Q: What does PBEsol on HSE06 geometries give for a C dangling bond (backed by three Si) with added NH2 (charge 0; 0.6 Å into the amorphous SiO2 from the interface at the C face (000-1) of 4H-SiC; nearest its centre are N at 0.3 Å, H at 1.0 Å and H at 1.0 Å) in a stack of SiO₂/4H-SiC (polar faces) (remark: atoms' shifts narrowly missed their lab check; one small model of the interface)?
A: The defect-induced initial-state C 1s CLS of a single atom at 3.1 Å from the centre of the defect is 0.04 eV, the defect-induced initial-state O 1s CLS of a single atom at 3.1 Å from the centre of the defect is -0.24 eV, the defect-induced initial-state O 1s CLS of a single atom at 3.2 Å from the centre of the defect is 0.07 eV, the defect-induced initial-state C 1s CLS of a single atom at 3.2 Å from the centre of the defect is 0.00 eV, the mean defect-induced chemical shift of the silicon 2p binding energy (initial state, 2 atoms at 3.3 Å from the defect centre) is 0.03 eV and the mean defect-induced chemical shift of the oxygen 1s binding energy (initial state, 3 atoms at 3.3 Å from the defect centre) is 0.05 eV.